According to r2SCAN+rVV10//rev-vdW-DF2, the reaction Al(C2H5)(Cp)* → Al(C2H5)* + (Cp)* on Al-terminated D023-ZrAl3(110) (remark: the same calculation in rev-vdW-DF2 missed its lab check; no saddle, as the path falls straight to the products; the top lies below the separated reactants or products) has an energy of the highest point on the proposed path relative to the adsorbed reactant of -0.10 eV.